Computed values

Formula, Symmetry, System, Method, Remark, Result
Cu8H, Fm-3m, no spin, r2SCAN, -, volume 10.4 Å³/atom
Er2Pd3In, P-3m1, -, r2SCAN, -, bulk modulus 111 GPa
UTi3Tc4 (112) surface, No. 47, -, r2SCAN, "on (112), next to Tc and Ti", energy of H2's fragments side by side in r2SCAN -2.30 eV
PdTe7Se32, No. 1, -, r2SCAN+rVV10, -, density 4.68 g/cm³; energy above competing phases 127 meV/atom; cohesive energy 2.60 eV/atom
MnNi5, Cmmm, (131) surface, "PET-MAD, on structures that it relaxed and DFT didn't", "on (131), next to Mn and Ni", "barrier to splitting adsorbed CO by a learned potential, which relaxed the structures 2.12 eV; transition-state energy for splitting CO by a learned potential, which relaxed the structures -0.27 eV; energy of CO's fragments side by side by a learned potential, which relaxed the structures -2.08 eV"
Mg2ZnS3, No. 9, Ag dopant on a Zn site, "the study of a defect (r2SCAN, against HSE06's band edges, with one trapped carrier's self-interaction removed)", -, "defect's formation energy in mid-gap, under the growth that favours it 0.34 eV"
Pt2Sn3, No. 194, -, r2SCAN, -, density 11.46 g/cm³; energy above competing phases -6 meV/atom; cohesive energy 4.71 eV/atom; states at Fermi level 0.30 per eV per atom
V47WN24 (110) surface, No. 8, -, r2SCAN, -, surface energy 3.08 J/m2